Simulation summary

The (010) surface of In3AlGa2P3As3 (Cm) (18.3 Å film) was studied in PBEsol+D3, where its electron affinity χ equals 4.01 eV.

Ga₂AlP₃(11-20) surface (P3m1, No. 156) (slab thickness = 3.8 Å) was studied in PW91 (remark: doubtful: it includes the strain energy of another functional's geometry), where its surface energy γ equals 0.64 J/m².

Within rev-vdW-DF2, YSc₄N₅(1 0 0) surface (C2/m, No. 12) (slab thickness = 14.1 Å) (remark: doubtful: it includes the strain energy of another functional's geometry) is found to have a surface energy γ of 3.12 J/m².

Within PBEsol, B20 MnSi (P2₁3, No. 198) is found to have an electronic DOS in a window of about ±0.2 eV centered on the Fermi energy of 0.658 states/eV per atom, a spin polarization P close to the Fermi level of -46.25 % and a max. atomic spin moment ms of 1.011 μB. As measured, it has an ordered moment of 0.4 μB (B20, for Mn, approximate, helical ordered state).

Within PET-MAD-S 1.6+D3(BJ) (machine-learned potential), SrI₂(0 0 1) surface (Pnma, No. 62) (slab thickness = 12.8 Å) is found to have a surface energy γ of 0.39 J/m².

AuCu₄Al₅ (Cm, No. 8) was studied in PBEsol, where its formation enthalpy equals -0.25 eV/atom.

Ti₂InN MAX phase was studied in PBEsol, where its unit-cell parameter a equals 3.053 Å and its cell length c equals 13.88 Å. In the lab, Ti2InN (P63/mmc) shows a = 3.07, c = 13.97 Å (hexagonal).

PbSb₂Te₄ (R-3m, No. 166) was studied in r2SCAN+rVV10, where its V/N equals 33.3 Å³ per atom.

Within EAM (force field), CoPt₃Pd₈Ni₄ (R3m, No. 160) is found to have a B0 of 202 GPa.

Within LDA, zinc-blende NbN(1 1 0) surface (slab thickness = 16.8 Å) is found to have a theoretical electronic band gap of 0.00 eV. As measured, bulk NbN (δ, cubic, Fm-3m) has a band gap of 0 eV (a metal, no gap).

Within r²SCAN, PtO (P4₂/mmc, No. 131) is found to have a unit-cell parameter a of 3.128 Å and a cell length c of 5.299 Å. In experiments on PtO (P42/mmc), a = 3.046, c = 5.348 Å (tetragonal, PtS type).

BeHgZnTe₃(0 1 0) surface (Cm, No. 8) (slab thickness = 4.3 Å) was studied in PW91, where its electron affinity χ equals 3.44 eV.

In₃AlN₄ (Pm, No. 6) was studied in PBE, where its θD from the mean sound velocity equals 441.0 K.

Within PBEsol, Ga on the Zn site in Cu₂ZnSnS₄ (I-4, No. 82) (1/4 substitution) is found to have a unit-cell parameter a of 5.400 Å, a cell length c of 10.78 Å and a ΔV_atom/V_atom of 1.083 %.

Within PW91, Pb₃Ge₂Si(11-20) surface (P3m1, No. 156) (slab thickness = 9.0 Å) is found to have a surface energy γ of 0.55 J/m².

The neutral N vacancy in BN (Cmc2₁, No. 36) (+1% biaxial strain in the (11-20) plane, 32-atom supercell) was studied in PBE0@PBE, where its theoretical largest energy gap near the Fermi level equals 3.409 eV, its theoretical highest occupied to lowest unoccupied eigenvalue gap equals 1.841 eV, its cell spin magnetic moment equals 1 μB and its max. atomic spin moment ms equals 0.147 μB. When undoped BN (hexagonal, P63/mmc) is measured, the band gap is 5.97 eV (bulk).

P on the Se site (site 5 of 5) in Pt₃SSe₅ (Cm, No. 8) (1/15 substitution) was studied in PET-OMAD-S (machine-learned potential) (remark: doubtful: it includes the strain energy of another functional's geometry), where its ΔE_sub equals 0.17 eV.

Within PBE, Si₂COS (Cc, No. 9) (remark: doubtful) is found to have a hole effective mass (harmonic mean over directions) of 1.987 mₑ.

The neutral O vacancy (6-fold site) in tetragonal SrTiO₃ (I4/mcm, No. 140) (supercell size: 40 atoms) was studied in PBEsol (remark: doubtful), where its cell spin magnetic moment equals 0.222 μB and its max. atomic spin moment ms equals 0.013 μB.

zinc-blende GaN(1 1 0) surface (F-43m, No. 216) (slab thickness = 8.0 Å) was studied in PBEsol+D3(BJ), where its E_vac − E_VBM equals 5.83 eV. As measured, GaN (P63mc) has an ionisation energy of 7.5 eV (p-type; sum of electron affinity and band gap).

LaFeSi(1 0 0) surface (P4/nmm, No. 129) (slab thickness = 8.1 Å) was studied in r²SCAN (remark: doubtful), where its electronic DOS in a window of about ±0.2 eV centered on the Fermi energy equals 0.974 states/eV per atom.

Mn on the Fe site in α′-FeCo (1/16 substitution) was studied in PBEsol (remark: doubtful), where its electronic DOS in a window of about ±0.4 eV centered on the Fermi energy equals 0.709 states/eV per atom and its spin polarization P close to the Fermi level equals -49.71 %.

Within r²SCAN, CdMgZn₂O₄ (Amm2, No. 38) (remark: doubtful: it includes the strain energy of another functional's geometry) is found to have a mixing enthalpy with respect to Amm2 CdZn₃O₄ and Amm2 CdMg₃O₄ of -2.753 meV/atom.

Within MACE-MPA-0+D3(BJ) (machine-learned potential), In₄Se₃S (Pm, No. 6) is found to have a B0 of 30 GPa.